{"compound": "trigonal HSi", "space_group": "#164", "method": "DFT (LDA)", "remark": "doubtful: it includes the strain energy of another functional's geometry", "formation energy per atom [eV per atom]": 0.0}
{"compound": "GeSiO4", "space_group": "C2221", "method": "PBE+D3", "remark": "doubtful: it includes the strain energy of another functional's geometry", "formation energy per atom [eV per atom]": -2.1}
{"compound": "tetragonal B2GaPbY6", "space_group": "#123", "method": "DFT-PBE", "remark": "doubtful: it includes the strain energy of another functional's geometry", "formation energy per atom [eV per atom]": -0.3}
{"compound": "monoclinic GeN8Si3SnZr", "space_group": "#6", "method": "MACE-MPA-0 (machine-learned potential)", "formation energy per atom [eV per atom]": -0.6}
{"compound": "I-copper tungsten sulfide", "space_group": "#121", "system": "2D sheet, number of layers: 1", "method": "DFT (LDA)", "formation energy per atom [eV per atom]": -0.4}
{"compound": "rhombohedral BiBr12Cs4Nb", "space_group": "#166", "method": "DFT-PBE", "formation energy per atom [eV per atom]": -1.4}
{"compound": "rhombohedral Pb6S7Sn", "space_group": "#166", "method": "DFT-PBE", "formation energy per atom [eV per atom]": -0.5}
{"compound": "monoclinic ordered In0.75Ga0.25S", "space_group": "#6", "method": "PBE+D3", "remark": "doubtful: it includes the strain energy of another functional's geometry", "formation energy per atom [eV per atom]": -0.6}
{"compound": "Zn2SSe", "space_group": "P3m1", "method": "DFT-PBEsol", "formation energy per atom [eV per atom]": -0.7}
{"compound": "rhombohedral cesium magnesium trichloride", "space_group": "#166", "method": "PBEsol+D3(BJ)", "formation energy per atom [eV per atom]": -2.3}
{"compound": "monoclinic zirconium(IV) sulfide", "space_group": "#14", "measured": "ZrS2 (hexagonal, P-3m1): formation enthalpy = -577.4 kJ/mol (298 K)", "method": "PET-MAD-S 1.6+D3(BJ) (machine-learned potential)", "formation energy per atom [eV per atom]": -1.8}
{"compound": "tetragonal LaNiSi", "space_group": "#109", "method": "PET-OMat-S (machine-learned potential)", "formation energy per atom [eV per atom]": -0.7}
{"compound": "CoNi4Al5", "space_group": "Cmmm", "method": "MACE-MPA-0 (machine-learned potential)", "formation energy per atom [eV per atom]": -0.6}
{"compound": "orthorhombic tridymite (SiO2)", "space_group": "C2221", "measured": "SiO2 (phase not stated): formation enthalpy = -217.7 kcal/mol (298 K, crystalline)", "method": "DFT-PBE", "formation energy per atom [eV per atom]": -2.8}
{"compound": "ZnSiN2", "space_group": "P3m1", "method": "DFT-PBE", "remark": "doubtful: it includes the strain energy of another functional's geometry", "formation energy per atom [eV per atom]": -0.5}
{"compound": "hexagonal ordered ScTa0.5Nb0.5N2", "space_group": "#187", "method": "PET-OMat-S (machine-learned potential)", "formation energy per atom [eV per atom]": -1.7}